compound; space group; method; volume per atom [A^3/atom]
HfMnPd6; P4/mmm; PBEsol; 14.9